First-principles data

We ran r2SCAN+rVV10 on AlCV2 MAX phase in No. 194 and found that its mean density of states in a window of roughly ±0.4 eV centred on EF is 0.531 states/eV per atom.

We ran HSE06 on W substituting for Zr in ZrTi4Co in P4/mmm (1 in 4) and found that its mean density of states in a window of roughly ±0.4 eV centred on EF is 0.779 states/eV per atom, its spin polarization near EF is 5.00 %, its total spin magnetic moment of the cell is 2.185 μ_B and its largest atomic spin magnetic moment is 1.635 μ_B.